First-principles data

At the rev-vdW-DF2 + harmonic transition-state theory level, S migration toward the Ni/Si-terminated (111) face of NiSi from just beneath it (axes b < a < c, 1.3 S atoms/nm², from its most stable site up to 2.15 Å deep to that on the surface) (remark: not checked against measurements; a whole plane shifted sideways, so it may depend on the slab's size; metastable, as a structure with a displaced host atom lies over 1 eV lower; rough, as the saddle is mainly a motion of other atoms; the saddle leads to a state with a displaced host atom; almost no barrier, so only a formal rate) shows a log10 k (k in s⁻¹) at 200 °C of 13.0, a log10 k (k in s⁻¹) at 300 °C of 13.1 and a log10 k (k in s⁻¹) at 400 °C of 13.1.

According to B3LYP-D4/C-PCM, the aqueous cleavage of the Hf-O bond of Hf(OH)3-OY(OH)2(H2O) (a cluster model of doped or mixed HfO2) by HF (3 further explicit waters, etchant at 1 mol/L, a path on which the metal first binds the new group) (remark: this method missed its lab check; the metal has fewer neighbors than in many solids, so may react far more easily than its film; the metal may hold too few waters; ωB97M-V's barriers on metals are below measured ones; forms with a further bridge, which can be much lower, were left out) has a Gibbs free energy increase at 25 °C between the two points that define the ωB97M-V barrier of 51.4 kJ/mol.

According to r2SCAN-D4//ωB97X-D3(BJ), gaseous [ZnBr2]2 (name: zinc dibromide dimer) (remark: not checked against measurements) has an adiabatic ionization potential of 9.92 eV, a vertical EA of 0.79 eV, an AEA with rearrangement upon electron attachment of 2.02 eV and a vertical detachment energy of the rearranged negative ion of 3.55 eV.

At the LAK on r2SCAN geometries level, an O atom (bonded to 1 In, 1 Ga and 1 Zn; 2.95 Å from the defect) at an O vacancy holding one H (charge -1; as H on metal; the missing O was bonded to 2 Ga and 1 Zn; nearest metals Ga at 1.9 Å, Zn at 2.1 Å, Ga at 2.7 Å, Ga at 3.1 Å and Zn at 3.4 Å) in am-InGaZnO₄ (remark: such values missed their lab check; a learned potential made the glass; it may ionize in a larger cell; metals trap two of the electrons, and in HSE06 such forms are almost never as stable as charge +1) shows a ¹⁷O quadrupole coupling C_Q (eQV_zz/h) of 3.35 MHz.

According to DD-r2SCAN, an O interstitial in monoclinic ZrO₂ (space group P2₁/c, monoclinic) (ground-state configuration in each charge state) (remark: not checked against measurements) has a lowest principal elastic dipole moment at charge 0 (positive sign: defect expands the lattice) of 2.3 eV, a middle principal value of the elastic dipole tensor Pij at q = 0 (positive = expands the crystal) of 4.6 eV and a maximum eigenvalue of the elastic dipole tensor Pij for q = 0 (positive = expansive) of 5.9 eV.

According to ωB97X-D3(BJ), the transition state of the gas-phase reaction Hf(CH3)2Cp2 + SiH(NH2)3 → HfH(CH3)Cp2 + Si(CH3)(NH2)3 (singlet path; second reactant: a molecular model of a hydride on nitride; surface modeled: silicon nitride) has a d(Si–C) of the forming bond of 1.95 Å and a Mayer's bond order for the nascent silicon-carbon bond of 0.96.

At the r2SCAN ΔSCF on HSE06+D3(BJ) geometries level, an O atom (bonded to 2 Al at 1.68 to 1.72 Å with an angle of 119°; 3.1 Å from the defect's centre; 2.1 Å into the amorphous Al2O3 from the interface) at an O dangling bond (backed by two Al) with added H (charge 0; 1.7 Å into the amorphous Al2O3 from the interface) in a stack of amorphous Al₂O₃/monolayer MoS₂ stack (remark: atoms' shifts narrowly missed their lab check; one small model of the interface; includes a wider rearrangement of the stack) shows an O 1s CLS vs. mean BE inside defect-free a-Al₂O₃ of -0.79 eV.

At the ωB97M-V/SMD//B3LYP-D4 with 12 explicit outer waters level, the aqueous equilibrium [Sb(H3SiO4)(OH)2(H2O)] ⇌ [Sb(H2SiO4)(OH)2(H2O)]⁻ + H⁺ (ligand, in any protonation state: silicate) (remark: this method missed its lab check; the method's mean absolute error on like measurements is 1.6 log units) shows an ionisation constant pKa at 25 °C of 7.5 and a standard reaction Gibbs energy at 25 °C of 42.9 kJ/mol.

According to r2SCAN+rVV10//rev-vdW-DF2, the reaction RhH(CO)4(g) + 4 O3(g) → Rh(s) + 4 CO2(g) + 1/2 H2(g) + 4 O2(g) (remark: this method missed its lab check, putting depositions too far uphill) has an electronic reaction energy ΔEr of -17.69 eV, a Gibbs reaction energy at 200 °C, all gases at 1 bar each of -19.44 eV, a Gibbs reaction energy at 300 °C, all gases at 1 bar each of -19.83 eV and a Gibbs reaction energy at 400 °C, all gases at 1 bar each of -20.20 eV.

At the r2SCAN+rVV10 level, the short-circuited CoSi₂(111)/wz-GaN(0001)/CoSi₂(111) heterostructure with each electrode terminated by its Si plane (8 cation planes thick, fluorite-type CoSi2 strained to fit the film, abrupt single-domain model, planes counted from the interface that the polarization points away from) (remark: not checked against measurements; an electrode reconstructed) shows a polar cation–anion off-centring along the film normal in cation layer 7 of 0.65 Å and a polar cation–anion off-centring along the film normal in cation layer 8 of 0.69 Å.

According to DLPNO-CCSD(T)/CBS//B3LYP-D4 plus ωB97M-V/SMD solvation, the aqueous-phase reaction of F⁻ with Si(SiH₃)(OH)F-SiH₃ (Si cluster model) that breaks the Si-Si bond (explicit solvation by 3 further H2O, 1 mol dm⁻³ etchant, associative mechanism as an alternative to the lowest route found) (remark: this method missed its lab check) has a Δ‡G at 25 °C (greatest increase from the reactants or any preceding local minimum) of 48.8 kJ/mol.

At the rev-vdW-DF2 level, the bond-breaking step that turns adsorbed AlF₂I into adsorbed AlFI plus fluorine adatom on Al/Rh-terminated RhAl(110) (remark: this method missed its lab check) shows an energy of the activated complex relative to the reactant in the gas phase of -1.44 eV.

At the rev-vdW-DF2 level, H₂O(a) → OH(a) + H(a) on the Si-terminated (111) face of NiSi₂ shows an O-H separation at the saddle point for the dissociating bond of 1.32 Å, a magnitude of the imaginary vibrational wavenumber at the saddle point, slab kept rigid of 1225 cm-1, a net Bader charge on the adsorbate in the activated complex of -0.42 e and a zero-point energy correction to the forward activation energy of -0.18 eV.

According to ωB97X-D3(BJ), the transition state of the gas-phase addition MoO2(acac)2 + SiH4 → MoH(O)(SiH3O)(acac)2 (singlet path; acac: acetylacetonate) has an imaginary frequency ν‡ (absolute value) of 268 cm-1, a r(Mo–Si) for the extra bond linking the two reactants of 2.83 Å, a Mayer bond order for the additional inter-reactant Mo-Si bond of 0.29 and a q_Hirshfeld (first reactant fragment) of 0.07 e.

According to DFT-r2SCAN, an O atom (bonded to 2 In and 2 Ga; 2.80 Å from the defect) at an O vacancy holding one H (charge +1; as H on metal; the missing O was bonded to 1 In and 2 Ga; nearest metals Ga at 2.1 Å, Ga at 2.5 Å, In at 3.1 Å, Ga at 3.2 Å and Ga at 3.6 Å) in indium gallium oxide (amorphous, 2 In per 1 Ga) (remark: not checked against measurements; a learned potential made the glass; without the cell's charged background, about 0.2 eV higher per unit of positive charge; with the core hole its sign may differ) has an O 1s binding energy shift in the initial-state approximation, relative to the O mean in the pristine film of 0.04 eV and an O 1s binding energy shift in the initial-state approximation, relative to the same atom without the defect of 0.14 eV.

At the transition-state theory on r2SCAN+rVV10 level, aniline adsorbed on clean Cu(111) (in-plane cell area 0.88 nm²) shows an Arrhenius activation energy for molecular desorption (250 °C) of 1.08 eV, a log10 of the prefactor of molecular desorption in s⁻¹ at 250 °C of 17.2, a decadic logarithm of the molecular desorption rate constant in s⁻¹ at 150 °C of 4.3, a decadic logarithm of the molecular desorption rate constant in s⁻¹ at 250 °C of 6.8, a decadic logarithm of the molecular desorption rate constant in s⁻¹ at 350 °C of 8.4 and a decadic logarithm of the molecular desorption rate constant in s⁻¹ at 450 °C of 9.6.